Calculated properties

Formula	System	Theory	Remark	Result
amorphous form of InGaZnO4	O atom (neighbours Zn at 1.90 Å (which has 3 O), Zn at 2.00 Å (4 O), In at 2.17 Å (5 O); 2.03 Å from the defect) at an O vacancy (charge +2; the missing O was bonded to 1 In and 3 Zn; nearest metals Zn at 2.2 Å, In at 2.2 Å, Zn at 2.4 Å, Zn at 2.5 Å and Zn at 3.3 Å), 1 eV line broadening, absolute energy scale set by the measured peak of ZnO	LAK with a full core hole on r²SCAN geometries	such values missed their lab check; a learned potential made the glass	rising-edge energy at 0.25 Mb in the O K-edge absorption spectrum 531.54 eV; center of gravity of the O K-edge absorption from 528 to 548 eV 537.91 eV; E_peak (O K-edge XAS, peak 1 of 3) 533.4 eV; energy of the 2nd of 3 maxima in the oxygen K-edge X-ray absorption spectrum 537.5 eV; O K-edge absorption peak energy (3rd of 3 peaks) 542.3 eV
a-In–Ga–Zn–O with cation ratio In:Ga:Zn = 1:3:2	O atom (neighbours Ga at 1.85 Å (which has 4 O), Ga at 1.94 Å (4 O), Ga at 1.98 Å (4 O); 2.43 Å from the defect) at an O vacancy (charge +2; the missing O was bonded to 2 In and 1 Ga; nearest metals Ga at 2.0 Å, Ga at 2.4 Å, In at 2.4 Å, In at 3.0 Å and Ga at 3.0 Å), 1 eV line broadening, absolute energy scale set by the measured peak of ZnO	r²SCAN with half a core hole	such values missed their lab check; a learned potential made the glass; includes a lasting rearrangement of the glass	rising-edge energy at 0.25 Mb in the O K-edge absorption spectrum 532.90 eV; center of gravity of the O K-edge absorption from 528 to 548 eV 538.82 eV; E_peak (O K-edge XAS, peak 1 of 2) 537.4 eV; energy of the 2nd of 2 maxima in the oxygen K-edge X-ray absorption spectrum 545.0 eV
a-In–Ga–Zn–O with cation ratio In:Ga:Zn = 5:1:3	O atom (neighbours Zn at 1.98 Å (which has 6 O), In at 2.07 Å (6 O), In at 2.11 Å (6 O)), pristine, quenched model 1, 1 eV broadening, energies calibrated against the measured ZnO peak	LAK with a full core hole on r²SCAN geometries	such values missed their lab check; a learned potential made the glass	rising-edge energy at 0.25 Mb in the O K-edge absorption spectrum 531.16 eV; center of gravity of the O K-edge absorption from 528 to 548 eV 538.16 eV; E_peak (O K-edge XAS, peak 1 of 4) 532.9 eV; energy of the 2nd of 4 maxima in the oxygen K-edge X-ray absorption spectrum 536.0 eV; O K-edge absorption peak energy (3rd of 4 peaks) 538.0 eV; photon energy of the 4th of 4 absorption maxima at the oxygen K edge 541.7 eV
amorphous In-Zn mixed oxide with a molar In-to-Zn ratio of 1:1	O atom (neighbours Zn at 2.04 Å (which has 4 O), In at 2.07 Å (5 O), In at 2.14 Å (5 O), In at 2.28 Å (6 O)), pristine, quenched model 3, 1 eV broadening, energies calibrated against the measured ZnO peak	r²SCAN with a full core hole	such values missed their lab check; a learned potential made the glass	rising-edge energy at 0.25 Mb in the O K-edge absorption spectrum 531.75 eV; center of gravity of the O K-edge absorption from 528 to 548 eV 538.24 eV; E_peak (O K-edge XAS, peak 1 of 2) 534.1 eV; energy of the 2nd of 2 maxima in the oxygen K-edge X-ray absorption spectrum 538.2 eV
a-In–Ga–Zn–O with cation ratio In:Ga:Zn = 4:1:1	O atom (neighbours In at 2.00 Å (which has 5 O), In at 2.06 Å (6 O), In at 2.19 Å (5 O)), pristine, quenched model 3, 1 eV broadening, energies calibrated against the measured ZnO peak	LAK with a full core hole on r²SCAN geometries	such values missed their lab check; a learned potential made the glass	rising-edge energy at 0.25 Mb in the O K-edge absorption spectrum 531.02 eV; center of gravity of the O K-edge absorption from 528 to 548 eV 538.50 eV; E_peak (O K-edge XAS, peak 1 of 5) 532.5 eV; energy of the 2nd of 5 maxima in the oxygen K-edge X-ray absorption spectrum 535.9 eV; O K-edge absorption peak energy (3rd of 5 peaks) 539.3 eV; photon energy of the 4th of 5 absorption maxima at the oxygen K edge 542.6 eV
a-In–Ga–Zn–O with cation ratio In:Ga:Zn = 4:2:3	O atom (neighbours Zn at 1.94 Å (which has 4 O), In at 2.09 Å (6 O), In at 2.15 Å (6 O), Zn at 2.17 Å (5 O)), pristine, quenched model 2, 1 eV broadening, energies calibrated against the measured ZnO peak	r²SCAN with a full core hole	such values missed their lab check; a learned potential made the glass	rising-edge energy at 0.25 Mb in the O K-edge absorption spectrum 531.69 eV; center of gravity of the O K-edge absorption from 528 to 548 eV 538.42 eV; E_peak (O K-edge XAS, peak 1 of 3) 533.8 eV; energy of the 2nd of 3 maxima in the oxygen K-edge X-ray absorption spectrum 538.3 eV; O K-edge absorption peak energy (3rd of 3 peaks) 540.4 eV
a-In–Ga–Zn–O with cation ratio In:Ga:Zn = 3:1:2	O atom (neighbours Zn at 1.97 Å (which has 4 O), Zn at 1.99 Å (5 O), Zn at 2.00 Å (4 O), Ga at 2.04 Å (5 O)), pristine, quenched model 2, 1 eV broadening, energies calibrated against the measured ZnO peak	r²SCAN with a full core hole	such values missed their lab check; a learned potential made the glass	rising-edge energy at 0.25 Mb in the O K-edge absorption spectrum 532.31 eV; center of gravity of the O K-edge absorption from 528 to 548 eV 538.87 eV; E_peak (O K-edge XAS, peak 1 of 3) 534.6 eV; energy of the 2nd of 3 maxima in the oxygen K-edge X-ray absorption spectrum 536.9 eV; O K-edge absorption peak energy (3rd of 3 peaks) 546.6 eV
amorphous form of Ga2O3	O atom (neighbours Ga at 1.92 Å (which has 5 O), Ga at 1.96 Å (3 O), Ga at 2.03 Å (5 O), Ga at 2.10 Å (5 O); 3.53 Å from the defect) at an O vacancy (charge 0; the missing O was bonded to 3 Ga; nearest metals Ga at 1.2 Å, Ga at 1.9 Å, Ga at 2.5 Å, Ga at 3.3 Å and Ga at 3.4 Å), 1 eV line broadening, absolute energy scale set by the measured peak of ZnO	r²SCAN with a full core hole	such values missed their lab check; a learned potential made the glass; includes a lasting rearrangement of the glass	rising-edge energy at 0.25 Mb in the O K-edge absorption spectrum 532.77 eV; center of gravity of the O K-edge absorption from 528 to 548 eV 539.21 eV; E_peak (O K-edge XAS, peak 1 of 6) 534.2 eV; energy of the 2nd of 6 maxima in the oxygen K-edge X-ray absorption spectrum 537.4 eV; O K-edge absorption peak energy (3rd of 6 peaks) 539.4 eV; photon energy of the 4th of 6 absorption maxima at the oxygen K edge 541.6 eV
amorphous In-Ga mixed oxide with a molar In-to-Ga ratio of 1:1	O atom (neighbours In at 2.16 Å (which has 6 O), In at 2.16 Å (6 O), In at 2.22 Å (5 O), In at 2.32 Å (4 O); 3.7 Å from the defect) at an O vacancy (charge 0; the missing O was bonded to 4 In; nearest metals In at 1.7 Å, In at 2.1 Å, In at 2.5 Å, In at 2.6 Å and Ga at 3.8 Å), 1 eV line broadening, absolute energy scale set by the measured peak of ZnO	LAK with a full core hole on r²SCAN geometries	such values missed their lab check; a learned potential made the glass; includes a lasting rearrangement of the glass	rising-edge energy at 0.25 Mb in the O K-edge absorption spectrum 531.42 eV; center of gravity of the O K-edge absorption from 528 to 548 eV 538.37 eV; E_peak (O K-edge XAS, peak 1 of 3) 533.3 eV; energy of the 2nd of 3 maxima in the oxygen K-edge X-ray absorption spectrum 535.9 eV; O K-edge absorption peak energy (3rd of 3 peaks) 541.0 eV
a-In–Ga–Zn–O with cation ratio In:Ga:Zn = 2:2:1	O atom (neighbours Zn at 1.94 Å (which has 4 O), Ga at 1.98 Å (5 O), Ga at 2.00 Å (5 O), In at 2.36 Å (6 O)), pristine, quenched model 4, 1 eV broadening, energies calibrated against the measured ZnO peak	LAK with a full core hole on r²SCAN geometries	such values missed their lab check; a learned potential made the glass	rising-edge energy at 0.25 Mb in the O K-edge absorption spectrum 532.76 eV; center of gravity of the O K-edge absorption from 528 to 548 eV 538.41 eV; position of the only O K-edge absorption peak 534.8 eV
a-In–Ga–Zn–O with cation ratio In:Ga:Zn = 1:2:1	O atom (neighbours Ga at 1.89 Å (which has 4 O), Ga at 1.91 Å (5 O), Zn at 2.14 Å (4 O), In at 2.29 Å (6 O)), pristine, quenched model 3, 1 eV broadening, energies calibrated against the measured ZnO peak	r²SCAN with a full core hole	such values missed their lab check; a learned potential made the glass	rising-edge energy at 0.25 Mb in the O K-edge absorption spectrum 532.83 eV; center of gravity of the O K-edge absorption from 528 to 548 eV 538.70 eV; E_peak (O K-edge XAS, peak 1 of 4) 534.8 eV; energy of the 2nd of 4 maxima in the oxygen K-edge X-ray absorption spectrum 538.7 eV; O K-edge absorption peak energy (3rd of 4 peaks) 540.7 eV; photon energy of the 4th of 4 absorption maxima at the oxygen K edge 544.1 eV
a-In–Ga–Zn–O with cation ratio In:Ga:Zn = 1:1:4	O atom (neighbours Ga at 1.86 Å (which has 4 O), Zn at 2.07 Å (4 O), Zn at 2.09 Å (4 O), In at 2.19 Å (5 O); 2.15 Å from the defect) at an O vacancy (charge 0; the missing O was bonded to 1 In, 1 Ga and 1 Zn; nearest metals In at 1.9 Å, Zn at 2.0 Å, Ga at 2.0 Å, Zn at 3.2 Å and Zn at 3.3 Å), 1 eV line broadening, absolute energy scale set by the measured peak of ZnO	r²SCAN with a full core hole	such values missed their lab check; a learned potential made the glass; it may ionize in a larger cell	rising-edge energy at 0.25 Mb in the O K-edge absorption spectrum 531.79 eV; center of gravity of the O K-edge absorption from 528 to 548 eV 538.74 eV; E_peak (O K-edge XAS, peak 1 of 3) 533.6 eV; energy of the 2nd of 3 maxima in the oxygen K-edge X-ray absorption spectrum 538.3 eV; O K-edge absorption peak energy (3rd of 3 peaks) 542.3 eV